DFT results

DFT-r2SCAN predicts that the point defect O_i in rutile tin dioxide [P42/mnm] (charge 0, atom: Sn with 7 O at 2.01 to 2.20 Å, 2.2 Å from the defect) has a ground-state Bader charge of Sn of 2.61 e and a shift in the QTAIM atomic charge of Sn from its value in the defect-free crystal of 0.03 e.